Computed values

crystal  symmetry  system  theory  remark  theoretical band gap [eV]
HfTi3Nb2N6  P3m1  at 4 GPa  WC  -  0.00
TiNbN2  P4/mmm  +0.5% uniaxial strain along [001]  rev-vdW-DF2  -  0.00
YGaN2  P3m1  -  HSEsol  -  2.04
Sc2O2Te  I4/mmm  -  revTPSS  doubtful: the gap is so narrow that the bands may be crossed or inverted  0.12
Mg2ZnO3  P3m1  -0.8% biaxial strain in the (0001) plane  HSE06@PBE  -  3.84
SnWO5  Pm  -  RPBE  -  0.62
Sb3GaSe4Te2  -  two-dimensional structure, +3% biaxial strain in its plane  PBE0@PBE  -  1.40
ordered W0.5Mo0.5Te2  -  two-dimensional structure, -2.4% biaxial strain in its plane  DFT-PBE  -  1.12
GaAlNP  Pmm2  +2% biaxial strain in the (001) plane  DFT (LDA)  -  0.00
Ti3Nb2N5  Immm  +2% biaxial strain in the (001) plane  DFT-PBE  -  0.00
MgZn5Se3Te3  P3m1  -  HSEsol  -  1.60
K2SrNiN6O12  Fm-3  -  B3LYP  -  3.77